Calculated properties

Tl3IBr2 in Immm, No. 71
functional: GGA-PBEsol
lowest optical phonon at the zone centre (negative if imaginary): 22.19 cm⁻¹
mean electronic relative permittivity: 5.792
long-wavelength refractive index (mean over directions): 2.407

Rb4HgP2 in R-3m
functional: r2SCAN meta-GGA
electron effective mass: 0.30 electron masses

Hf3Se2 in I4/mmm
functional: rVV10
remark: without LO-TO splitting
highest zone-center phonon: 184 cm⁻¹

MgCuZn2 in Cmmm
functional: BEEF-vdW
density of states within about 0.2 eV of the Fermi level: 0.321 states/eV per atom
mean Fermi velocity: 11.21 10⁵ m/s

Nb3MoCo2 in Fmm2, No. 42
functional: GGA-PBEsol
calculated band gap: 0.00 eV

Rb3KCu4O4 in Imm2
functional: GGA-PBEsol
bulk modulus: 27 GPa

Ge2Si in P3m1, No. 156
functional: PBEsol on HSE06 bands with spin–orbit coupling
remark: doubtful
electron mobility at 300 K (mean over directions): 918.0 cm²/(V s)
electron mobility at 300 K (in the basal plane): 932.7 cm²/(V s)
electron mobility at 300 K (along c): 888.6 cm²/(V s)
electron mobility at 300 K (in the strained plane, on average): 932.7 cm²/(V s)
electron mobility at 300 K (normal to the strained plane): 888.6 cm²/(V s)
hole mobility at 300 K (mean over directions): 1905 cm²/(V s)

Sr2LaTaO6 in R-3, No. 148
functional: r2SCAN+rVV10
electron effective mass: 0.70 electron masses